DFT results

CsCl-type RuSi (Pm-3m), -1.5% uniaxial strain along [110] / PBEsol / lowest optical phonon frequency at Γ (imaginary shown as negative) 209.7 cm⁻¹
α-CaF2, +1% biaxial strain in the (111) plane / PBEsol / lowest optical phonon frequency at Γ (imaginary shown as negative) 240.2 cm⁻¹ / average κ_L at 300 K 8.264 W/m·K / κ_L (⊥ c, 300 K) 7.989 W/m·K / lattice thermal conductivity κ_L along c at 300 K 8.816 W/m·K / κ_l,avg (300 K, no isotope scattering) 8.300 W/m·K; vs expt.: unstrained CaF2 (Fm-3m): thermal conductivity = 9.7 W/(m K), thermal conductivity = 9.71 W/(m K) (298 K); unstrained CaF2 (fluorite, Fm-3m): thermal conductivity = 10 W/(m K) (273 K)
cubic Al2RuTi (F-43m) / r2SCAN / lowest optical phonon frequency at Γ (imaginary shown as negative) 192.0 cm⁻¹
tetragonal Al5Mo3 (P4/mmm) / PET-OMat-S (machine-learned potential) / lowest optical phonon frequency at Γ (imaginary shown as negative) 89.20 cm⁻¹